First-principles data

With r²SCAN, we obtain for BeZnSi2P4 (space group Ama2) (remark: doubtful: the gap is so narrow that the bands may be crossed or inverted) a theoretical VBM–CBM gap of 0.07 eV.

With vdW-DF2, we obtain for NiCu3Al4 (space group Cmmm) (remark: doubtful: it includes the strain energy of another functional's geometry) an E_form of -0.23 eV/atom.